Computed values

hydroxylated monoclinic ZrO2(-111), with 4.5 bridging OH per nm², surface Zr atom (bonded to 6 O, and to Cl of the adsorbate; 1.5 Å below the adsorbate-free surface's top heavy atom; one of 2 alike) beside intact adsorbed AlCl3, coverage 0.75 per nm² by HSE06 ΔSCF on r2SCAN+rVV10 geometries (remark: its lab check passed, but had no case like this; a bond of the surface opens; less sure for a transition metal in a compound) -> Zr 3d5/2 CLS relative to the substrate component 0.05 eV
am-SiO2 with a surface F concentration of 4.1 at./nm², Zr atom (bonded to 4 Cl, and to F of the surface) of intact adsorbed ZrCl4, areal coverage of 0.69 per square nanometer by r2SCAN ΔSCF on r2SCAN+rVV10 geometries (remark: not checked against measurements; one small patch, and a learned potential made the glass; the surface is metastable, as it has a lower form; less sure for a transition metal in a compound) -> Zr 3d5/2 CLS relative to Zr coordinated to 4 Cl in an isolated ZrCl4 molecule -0.66 eV, initial-state component of the Zr 3d5/2 binding energy shift with respect to Zr coordinated by 4 Cl atoms in gaseous ZrCl4 0.05 eV, final-state relaxation contribution to the Zr 3d5/2 chemical shift from zirconium bonded to 4 chlorine atoms in the free ZrCl4 molecule -0.71 eV